Calculated properties

We ran r²SCAN+rVV10 on HfI4 on mono-H-terminated Si(100)-(2×1), both dimer atoms carrying one H each (molecularly adsorbed at 0.85 per nm²) and found that its shortest nonbonded distance from Hf of the adsorbed species to H of the substrate surface is 3.06 Å and its largest change in d(Hf–I) from the free to the adsorbed molecule is 0.009 Å.